Crystal	Case	Functional	Remark	Adsorption energy of the pre-reaction complex (negative if exothermic) [eV]	Energy of reaction for infinitely separated reactants and products [eV]	Reaction energy before product desorption (relative to isolated reactants) [eV]
amorphous SiO2 with 4.1 OH per nm²	etch step (*O)SiF3 + CHF3(g) → *OCHF2 + SiF4(g) (CHF3 breaking the last Si-O back bond; once the site has reacted with 2 HF), at the Si that starts bonded to F at 1.56, F at 1.57, F at 1.57 and O at 1.60 Å, whose 1.60 Å bond breaks, 1.45 nm² cell	HSE06-D3(BJ)//r2SCAN+rVV10 with a ωB97M-V cluster correction	not checked against measurements; one patch of a glass that a learned potential made; one site of one small amorphous model; the surface is metastable, as it has a lower form	-0.27	0.23	-0.10